According to r2SCAN meta-GGA, ZrRu4Sn3 (I4/mmm) has a shortest Ru–Sn distance of 2.75 angstrom and a shortest Zr–Ru distance of 2.80 angstrom.

According to r2SCAN+rVV10, TlMgBr3 (Pnma) has a shortest Mg–Br distance of 2.59 angstrom and a shortest Tl–Br distance of 3.31 angstrom.

According to r2SCAN meta-GGA, Ni3CuSi6 (R-3m) has a shortest Ni–Si distance of 2.27 angstrom and a shortest Ni–Cu distance of 2.37 angstrom.

At the r2SCAN meta-GGA level, ordered ZnSn0.5Si0.5P2 (I-4) shows a shortest Si–P distance of 2.26 angstrom, a shortest Zn–P distance of 2.36 angstrom and a shortest Sn–P distance of 2.51 angstrom.

According to r2SCAN meta-GGA, SrMg2Zn2Sn2 (R-3m) has a distance between nearest zinc atoms of 2.60 angstrom, a shortest Mg–Zn distance of 2.76 angstrom, a shortest Zn–Sn distance of 2.86 angstrom and a shortest Sr–Sn distance of 3.43 angstrom.

According to r2SCAN meta-GGA, Ba4GaON3 (Pbca) has a shortest Ga–N distance of 1.88 angstrom, a shortest Ba–O distance of 2.56 angstrom and a shortest Ba–N distance of 2.59 angstrom.

At the r2SCAN+U level, LiNiPdF6 (P42nm) shows a shortest Ni–F distance of 1.97 angstrom, a shortest Li–F distance of 1.98 angstrom and a shortest Pd–F distance of 1.98 angstrom.

At the r2SCAN meta-GGA level, ZrNi6Ga (P4/mmm) shows a shortest Ni–Ga distance of 2.47 angstrom, a distance between nearest nickel atoms of 2.47 angstrom and a shortest Zr–Ni distance of 2.60 angstrom.

At the r2SCAN meta-GGA level, Ni2AgAl3 (P4/mmm) shows a shortest Ni–Al distance of 2.46 angstrom and a shortest Ag–Al distance of 2.82 angstrom.

At the r2SCAN+U level, CuMgCoF6 (C2/c) shows a shortest Cu–F distance of 1.93 angstrom, a shortest Mg–F distance of 1.93 angstrom and a shortest Co–F distance of 1.99 angstrom.

At the r2SCAN meta-GGA level, MnTi5N6 (C2/m) shows a shortest Ti–N distance of 2.10 angstrom and a shortest Mn–N distance of 2.15 angstrom.

According to r2SCAN meta-GGA, Y5Cu (P4/mmm) has a shortest Y–Cu distance of 3.02 angstrom and a distance between nearest yttrium atoms of 3.34 angstrom.

At the r2SCAN meta-GGA level, ScOsGe2 (Pbam) shows a shortest Os–Ge distance of 2.44 angstrom, a distance between nearest germanium atoms of 2.47 angstrom and a shortest Sc–Ge distance of 2.70 angstrom.

According to r2SCAN+U, U3F12·H2O (Cm) has a shortest O–H distance of 0.97 angstrom, a shortest H–F distance of 1.84 angstrom and a shortest U–F distance of 2.22 angstrom.

According to r2SCAN meta-GGA, Pd4Zn2InSn (P4/mmm) has a shortest Pd–Sn distance of 2.73 angstrom, a shortest Pd–Zn distance of 2.73 angstrom and a shortest Pd–In distance of 2.75 angstrom.

According to r2SCAN+rVV10, C26H29HgNO3 (P1) has a shortest H–C distance of 1.08 angstrom, a shortest C–O distance of 1.36 angstrom, a distance between nearest carbon atoms of 1.39 angstrom, a shortest N–C distance of 1.45 angstrom and a shortest Hg–C distance of 2.08 angstrom.

According to r2SCAN+rVV10, CaY2Te3 (P-3m1) has a shortest Y–Te distance of 3.03 angstrom and a shortest Ca–Te distance of 3.14 angstrom.

At the r2SCAN+rVV10 level, C12H11ClN4O (P-1) shows a shortest H–N distance of 1.01 angstrom, a shortest C–H distance of 1.08 angstrom, a shortest C–O distance of 1.23 angstrom, a shortest C–N distance of 1.30 angstrom, a distance between nearest carbon atoms of 1.39 angstrom and a shortest C–Cl distance of 1.75 angstrom.

According to r2SCAN meta-GGA, Y2NiP (Amm2) has a shortest Ni–P distance of 2.47 angstrom, a shortest Y–Ni distance of 2.88 angstrom and a shortest Y–P distance of 2.88 angstrom.

At the r2SCAN meta-GGA level, ScCu2AgGa2 (P-3m1) shows a shortest Cu–Ga distance of 2.45 angstrom, a shortest Cu–Ag distance of 2.83 angstrom and a shortest Sc–Ga distance of 2.89 angstrom.

According to r2SCAN+rVV10, Tl3ThNp2Te6 (C2/m) has a shortest Th–Te distance of 3.15 angstrom, a shortest Np–Te distance of 3.17 angstrom and a shortest Tl–Te distance of 3.42 angstrom.

At the r2SCAN meta-GGA level, Ti2Cr4Ge3C3 (C2/c) shows a shortest Cr–C distance of 2.02 angstrom, a shortest Ti–C distance of 2.11 angstrom and a shortest Cr–Ge distance of 2.61 angstrom.

According to r2SCAN+rVV10, Ta3VMoSe10 (R3m) has a shortest V–Se distance of 2.51 angstrom, a shortest Mo–Se distance of 2.55 angstrom and a shortest Ta–Se distance of 2.58 angstrom.

According to r2SCAN+rVV10, C16H20Cl2FeMnN6O2 (P-1) has a shortest Mn–O distance of 2.23 angstrom.

According to r2SCAN meta-GGA, Sr3Ca7Ag4 (C2/m) has a shortest Ca–Ag distance of 3.08 angstrom and a shortest Sr–Ag distance of 3.33 angstrom.

At the r2SCAN meta-GGA level, Sr2Pd3GaSb4 (P-4m2) shows a shortest Pd–Sb distance of 2.64 angstrom, a shortest Ga–Sb distance of 2.76 angstrom and a shortest Sr–Sb distance of 3.56 angstrom.

At the r2SCAN meta-GGA level, V2AuC (R-3m) shows a shortest V–C distance of 2.00 angstrom and a shortest V–Au distance of 2.82 angstrom.

According to r2SCAN+U+rVV10, KNa2VBr6 (R3) has a shortest V–Br distance of 2.57 angstrom, a shortest Na–Br distance of 2.85 angstrom and a shortest K–Br distance of 3.11 angstrom.

At the r2SCAN meta-GGA level, Ca3Mg7Rh4 (C2/m) shows a shortest Mg–Rh distance of 2.62 angstrom and a shortest Ca–Rh distance of 2.97 angstrom.

According to r2SCAN+rVV10, C18H34MgN4O14 (P-1) has a shortest Mg–O distance of 2.02 angstrom.

At the r2SCAN+rVV10 level, CaPd2Bi3 (Pmc21) shows a shortest Pd–Bi distance of 2.79 angstrom and a shortest Ca–Pd distance of 2.98 angstrom.

According to r2SCAN meta-GGA, MgTiRh2 (P4/mmm) has a shortest Ti–Rh distance of 2.62 angstrom and a shortest Mg–Rh distance of 2.73 angstrom.